{"formula": "monoclinic ZrO2", "sg": "P21/c, monoclinic", "case": "H_i, charge 0, spin 1/2, about C1 symmetry, nucleus: Zr with 7 O at 2.05 to 2.29 Å, 3.32 Å from the atom with the most spin", "xc": "HSE06 hybrid DFT", "remark": "hardly checked against measurements for such a metal; this charge is never the stable one; the orbital term is left out, and may be large; the isotropic part lacks core polarization", "axial hyperfine parameter b of ⁹¹Zr (defined by A∥ = a + 2b) [MHz]": -1.58}